Q: What does rev-vdW-DF2 give for NbVO$_5$ (No. 11)?
A: The energy of mixing from V2O5 and Nb2O5 in the P21/m structure is 33.01 meV/atom.